Simulation summary

Task: estimate the r²SCAN result for AuC2GaV4 (P-6m2).
Answer: elastic modulus c11 360 GPa, elastic modulus c12 104 GPa, elastic modulus c13 129 GPa, elastic modulus c33 341 GPa and elastic modulus c44 104 GPa

Q: What does r²SCAN give for Al2Zn5 (P4/mbm)?
A: The elastic modulus c11 is 114 GPa, the elastic modulus c12 is 90.7 GPa, the elastic modulus c13 is 60.0 GPa, the elastic modulus c33 is 74.5 GPa, the elastic modulus c44 is 25.5 GPa and the elastic modulus c66 is 33.0 GPa.

Q: What does r²SCAN give for NiPdV (C2/m)?
A: The elastic modulus c44 is 131 GPa, the elastic modulus c55 is 73.5 GPa, the elastic modulus c66 is 119 GPa, the elastic modulus c15 is 26.2 GPa, the elastic modulus c25 is -4.4 GPa and the elastic modulus c35 is -1.9 GPa.

Task: estimate the r²SCAN result for CuPd8 (I4/mmm).
Answer: elastic modulus c11 261 GPa, elastic modulus c12 106 GPa, elastic modulus c13 160 GPa, elastic modulus c33 218 GPa, elastic modulus c44 80.4 GPa and elastic modulus c66 29.3 GPa

Task: estimate the r2SCAN+rVV10 result for ordered SnSe0.75S0.25 (Pm).
Answer: elastic modulus c11 35.2 GPa, elastic modulus c12 32.0 GPa, elastic modulus c13 17.5 GPa, elastic modulus c22 78.5 GPa, elastic modulus c23 13.6 GPa and elastic modulus c33 55.6 GPa

Task: estimate the r²SCAN result for ZrTi2Al4 (I4/mmm).
Answer: elastic modulus c11 209 GPa, elastic modulus c12 103 GPa, elastic modulus c13 57.9 GPa, elastic modulus c33 205 GPa, elastic modulus c44 80.0 GPa and elastic modulus c66 122 GPa

Task: estimate the r²SCAN result for Fe3Pt5 (Cmmm).
Answer: elastic modulus c11 327 GPa, elastic modulus c12 177 GPa, elastic modulus c13 179 GPa, elastic modulus c22 326 GPa, elastic modulus c23 197 GPa and elastic modulus c33 312 GPa

Q: What does r²SCAN give for α-rhenium dioxide?
A: The elastic modulus c11 is 306 GPa, the elastic modulus c12 is 213 GPa, the elastic modulus c13 is 119 GPa, the elastic modulus c22 is 369 GPa, the elastic modulus c23 is 179 GPa and the elastic modulus c33 is 429 GPa.